DFT results

C14H14CoN2O4 (P-1) was studied in r2SCAN+rVV10, where its elastic constant C44 equals 21.6 GPa, its elastic constant C55 equals 12.1 GPa, its elastic constant C66 equals 12.5 GPa, its elastic constant C14 equals 1.8 GPa, its elastic constant C15 equals -0.2 GPa and its elastic constant C16 equals 0.2 GPa.

V3MoO6 (R3) was studied in r2SCAN+U, where its elastic constant C11 equals 317 GPa, its elastic constant C12 equals 156 GPa, its elastic constant C13 equals 169 GPa, its elastic constant C33 equals 322 GPa, its elastic constant C44 equals 44.7 GPa and its elastic constant C14 equals -0.8 GPa.